crystal  symmetry  theory  elongation of the Wulff polyhedron  flatness of the Wulff polyhedron  largest {hkl} Wulff area fraction [%]  mean specific surface energy of the Wulff polyhedron [J m⁻²]  formation energy of a 5 nm nanoparticle [eV atom⁻¹]  Wadell sphericity of the Wulff polyhedron
HfMnSi  #62  r²SCAN  1.039  1.02  36  2.13  -0.461  0.95